(1 0 3)-oriented Zr3Ta2Ga3C surface [P4/mmm] / r2SCAN meta-GGA / surface energy γ: 1.66 J m⁻²
(1 1 0)-oriented AcIr2Si2 surface [P21/c] / r2SCAN meta-GGA / surface energy γ: 1.33 J m⁻²
Ti3NbTc4 [I4/mmm], (211) surface / r2SCAN meta-GGA / surface energy γ: 3.02 J m⁻²
Ti9O2N8 [C2/m], (001) surface / r2SCAN meta-GGA / surface energy γ: 1.24 J m⁻²
(0001)-oriented Al3GeTe2 surface [P3m1] / r2SCAN meta-GGA / surface energy γ: 0.04 J m⁻²
Ta24Os5Ir3 [Im-3], (301) surface / DFT (PBEsol) / surface energy γ: 3.29 J m⁻²
(01-12)-oriented Ba7V4O17 surface [R-3m] / r2SCAN meta-GGA / surface energy γ: 0.49 J m⁻²
(2 0 1)-oriented Ca2Ge7O16 surface [P-4b2] / r2SCAN meta-GGA / surface energy γ: 1.07 J m⁻²
(1 1 0)-oriented BaGa4O7 surface [C2/c] / r2SCAN meta-GGA / surface energy γ: 1.07 J m⁻²
V48Ga15BC16 [Pmm2], (101) surface / r2SCAN meta-GGA / surface energy γ: 2.27 J m⁻²
(0 0 1)-oriented Ti3BN surface [P21/m] / r2SCAN meta-GGA / surface energy γ: 2.02 J m⁻²
ZnGaAlSiN4 [Pc], (110) surface / r2SCAN meta-GGA / surface energy γ: 1.93 J m⁻²